According to transition-state theory on rev-vdW-DF2//r2SCAN+rVV10, tetrakis(dimethylamido)hafnium adsorbed on a full inhibitor layer of (3-aminopropyl)triethoxysilane (bound by APTES → SiC7H18NO2* + C2H5O*; 1.3 per nm²) on bare W(110) (1.48 nm² cell, gas at 10 Pa) (remark: not checked against measurements; its electronic state is in doubt; the reference layer relaxed to a lower form; with estimated vibrations) has a log10 of the equilibrium fractional coverage by the intact molecule at 250 °C, ignoring reactions of -10.2.